{"compound": "trigonal Hg6S3Se2Te", "space_group": "P31m, No. 157", "method": "PET-OMat-S (machine-learned potential)", "Voigt–Reuss–Hill shear modulus [GPa]": 13.89, "VRH-averaged elastic modulus E [GPa]": 37.62, "elastic modulus C11 [GPa]": 62.21, "elastic modulus C12 [GPa]": 35.64, "elastic modulus C13 [GPa]": 29.65, "elastic modulus C33 [GPa]": 72.64}
{"compound": "tetragonal Ag2CoSiO4", "space_group": "I-42m, No. 121", "method": "DFT (PBEsol)", "magnetic moment [Bohr magnetons per atom]": 0.4}
{"compound": "monoclinic Ba8Zn3Cd", "space_group": "C2/m, No. 12", "method": "PET-MAD-S 1.6 (machine-learned potential)", "transverse acoustic velocity vT in polycrystalline form [km s⁻¹]": 1.467, "elastic Debye temperature θD [K]": 137.2}
{"compound": "trigonal Ca2TeCl2", "space_group": "P-3m1, No. 164", "method": "GLLB-SC", "electron effective mass [m0]": 0.52}
{"compound": "B3 MgSe", "system": "(001) in-plane biaxial strain of -1.5%", "method": "r2SCAN meta-GGA", "mean atomic volume [A^3/atom]": 26}
{"compound": "hexagonal WZrC2", "space_group": "P-6, No. 174", "system": "at the lattice parameters of WTiC2", "method": "r2SCAN meta-GGA", "avg. NN distance rNN [Å]": 2.106, "average distance from the Zr site to the atoms in its nearest-neighbour shell [Å]": 2.210}
{"compound": "tetragonal LuNiSiN", "space_group": "P4/nmm, No. 129", "method": "r2SCAN meta-GGA", "mean atomic volume [A^3/atom]": 13}
{"compound": "orthorhombic SrO3", "space_group": "Aea2, No. 41", "method": "DFT (PBEsol)", "electron effective mass [m0]": 1.23}
{"compound": "tetragonal YZrAs", "space_group": "P4/nmm, No. 129", "method": "PET-MAD-S 1.6 (machine-learned potential)", "lowest q = 0 optical phonon frequency ν_opt (minus sign if imaginary) [cm-1]": 109.8}
{"compound": "tetragonal PtZn2", "space_group": "I4/mmm, No. 139", "system": "at the lattice parameters of PtAu2", "method": "HSE06 hybrid DFT", "calculated bandgap energy [eV]": 0.0}
{"compound": "SO2", "space_group": "P21", "method": "TM", "calculated lowest direct band-gap energy E_dir [eV]": 3.407}
{"compound": "KNaSnF6", "space_group": "P312", "method": "SevenNet-0 (machine-learned potential)", "remark": "without LO-TO splitting", "highest-frequency Γ mode without LO–TO splitting [cm-1]": 510}
{"compound": "tetragonal Ag4Cu2Ga", "space_group": "I4/mmm, No. 139", "method": "r2SCAN meta-GGA", "electronic density of states near the Fermi level (within about 0.2 eV) [states/eV per atom]": 0.259}
{"compound": "NiAs-type BaO", "space_group": "P6_3/mmc, No. 194", "system": "(10-10) in-plane biaxial strain of -1%", "method": "rigid-ion Morse (force field)", "strain energy Es [meV per atom]": 1.307, "average of the two in-plane principal stresses (tension taken as positive) [GPa]": -1.012}
{"compound": "cubic Co2GaGe", "space_group": "Fm-3m, No. 225", "system": "(001) in-plane biaxial strain of +3%", "method": "PBEsol+DMFT", "largest long-lived d-shell local moment in the paramagnetic state [Bohr magnetons]": 0.334, "max. d-shell μ_inst [Bohr magnetons]": 1.390, "m*/m_band": 1.629}
{"compound": "ScInTe2", "space_group": "P63/mmc", "method": "DFT (PBEsol)", "electronic density of states near the Fermi level (within about 0.2 eV) [states/eV per atom]": 0.191, "Voigt–Reuss–Hill shear modulus [GPa]": 24.08, "VRH-averaged elastic modulus E [GPa]": 59.44, "elastic modulus C11 [GPa]": 60.96, "elastic modulus C12 [GPa]": 20.81, "elastic modulus C13 [GPa]": 24.62}